formula  symmetry  case  lab value  functional  result
LiInO2  R-3m  -  -  GGA-PBE  density 5.643 g/cm³; mean distance to the nearest neighbour 2.232 Å; lattice constant a 3.212 Å; lattice constant c 15.19 Å; mean distance from the Li site to its 6 nearest neighbours 2.274 Å
W3NbSSe7  P3m1  -  -  PBE+D3(BJ)  density 8.583 g/cm³; mean distance to the nearest neighbour 2.529 Å; lattice constant a 3.297 Å; lattice constant c 25.27 Å; mean distance from the Nb site to its 6 nearest neighbours 2.571 Å
PdWSe4  P2/m  -  -  rev-vdW-DF2  density 7.901 g/cm³; mean distance to the nearest neighbour 2.532 Å; lattice constant a 5.589 Å; lattice constant b 3.507 Å; lattice constant c 6.506 Å; β of the conventional cell 92.55 °
PdCuPtSn  F4̄3m  -  -  GGA-PBE  density 12.56 g/cm³; mean distance to the nearest neighbour 2.749 Å; lattice constant a 6.348 Å; mean distance from the Pd site to its 8 nearest neighbours 2.749 Å
CdMgSTe  P3m1  -  -  GGA-PBEsol  density 4.335 g/cm³; mean distance to the nearest neighbour 2.547 Å; lattice constant a 4.314 Å; lattice constant c 7.043 Å; mean distance from the Mg site to its 4 nearest neighbours 2.652 Å
B₅N₃P₂  R3m  -  -  GGA-PBEsol  density 3.272 g/cm³; mean distance to the nearest neighbour 1.645 Å; lattice constant a 2.818 Å; lattice constant c 34.99 Å; mean distance from the P site to its 4 nearest neighbours 1.850 Å
CaF2-type PtGa₂  -  (001)-plane biaxial strain: +0.8%  -  GGA-PBE  density 10.20 g/cm³; mean distance to the nearest neighbour 2.606 Å; shortest distance from Pt to its first shell of neighbours 2.606 Å; longest distance from Pt to its first shell of neighbours 2.606 Å; strain normal to the (001) plane -1.206 %
Cu₂ZrBi₂  P3̄m1  -  -  GGA-PBEsol  density 9.288 g/cm³; mean distance to the nearest neighbour 2.705 Å; lattice constant a 4.345 Å; lattice constant c 6.959 Å; mean distance from the Bi site to its 7 nearest neighbours 2.980 Å
BaSrTa₂O₆  P4/mmm  -  -  GGA-PBE  density 8.273 g/cm³; mean distance to the nearest neighbour 2.207 Å; lattice constant a 4.093 Å; lattice constant c 8.182 Å; mean distance from the Ta site to its 6 nearest neighbours 2.046 Å
In₂Ga₃Sb₅  R3m  -  -  GGA-PBEsol  density 5.612 g/cm³; mean distance to the nearest neighbour 2.682 Å; lattice constant a 4.439 Å; mean distance from the Ga site to its 4 nearest neighbours 2.682 Å
BAlAsSb  Pmm2  -  -  GGA-PBE  density 4.584 g/cm³; mean distance to the nearest neighbour 2.311 Å; lattice constant a 3.829 Å; lattice constant b 3.883 Å; lattice constant c 5.711 Å; mean distance from the B site to its 4 nearest neighbours 2.280 Å
AlSb  F-43m  -  density = 4.26 g/cm³ (cubic, 298 K), a = 6.136 Å (zincblende, 298 K)  GGA-PBEsol  density 4.209 g/cm³; mean distance to the nearest neighbour 2.671 Å; lattice constant a 6.169 Å; shortest distance from Al to another atom 2.671 Å
Cd₂MgN₂  I4/mmm  -  -  GGA-PBEsol  density 6.139 g/cm³; mean distance to the nearest neighbour 2.123 Å; lattice constant a 3.385 Å; lattice constant c 13.09 Å; mean distance from the Mg site to its 2 nearest neighbours 1.957 Å
IrAuZn₂Ge₂  R3m  -  -  GGA-PBEsol  density 10.46 g/cm³; mean distance to the nearest neighbour 2.529 Å; lattice constant a 4.194 Å; lattice constant c 20.81 Å; mean distance from the Ir site to its 8 nearest neighbours 2.534 Å
Sr₃ZrTi₂O₉  P4/mmm  -  -  r²SCAN  density 5.133 g/cm³; mean distance to the nearest neighbour 2.130 Å; lattice constant a 4.011 Å; lattice constant c 11.94 Å; mean distance from the Sr site to its 12 nearest neighbours 2.830 Å
body-centered cubic Ru  -  -  Ru (hcp, P63/mmc): density = 12.4 g/cm³ (293 K)  GGA-PBEsol  density 12.23 g/cm³; mean distance to the nearest neighbour 2.612 Å; lattice constant a 3.016 Å; shortest distance from Ru to another atom 2.612 Å